Calculated properties

At the r²SCAN+rVV10+SOC level, In2GaAlSb4 (I-42m) (remark: doubtful: it includes the strain energy of another functional's geometry) shows a formation energy of -0.20 eV per atom. At the TASK level, Li2CdPbO4 (I-42m) shows an electron band mass of 0.31 m0. At the r²SCAN+D3(BJ)-ATM level, FrLuO2 (P63/mmc) shows a formation energy of -2.81 eV per atom. At the DFT-HSE06 level, Ba2Ga4TeSe7 (Pm) shows an ω_max(Γ) of the simulation cell of 288.3 1/cm and an E_mix (ref. BaGa2Te4 and BaGa2Se4, both Cccm) of 7.129 meV/atom. At the HSE06+D3 level, LiC2N3 (Cmcm) shows a volume per atom of 11.3 Å3/atom. According to DFT-PBEsol, Rb3KBr4F4 (Amm2) has a volume per atom of 25.6 Å3/atom. According to DFT-r2SCAN, InAl5As6 (R3) has a G_VRH of 40.97 GPa, an aggregate Young's modulus Y (VRH) of 103.5 GPa, a C11 of 132.9 GPa, a C12 of 49.65 GPa and a C13 of 34.25 GPa. At the PET-MAD-S 1.6 (machine-learned potential) level, InAl3As2Sb2 (Cm) shows a formation energy of -0.35 eV per atom.